{"compound": "Al4Pd3Mn", "space_group": "P4/mmm, tetragonal", "method": "r2SCAN", "bare plasma frequency ωpl [eV]": 5.35, "rms Fermi velocity ⟨v_F²⟩^(1/2) [×10⁵ m/s]": 6.81, "interconnect figure of merit ρλ [×10⁻¹⁶ Ω m²]": 12.5, "smallest principal plasma frequency [eV]": 4.25, "maximum plasma frequency [eV]": 5.82, "best-axis ρλ [×10⁻¹⁶ Ω m²]": 10.6}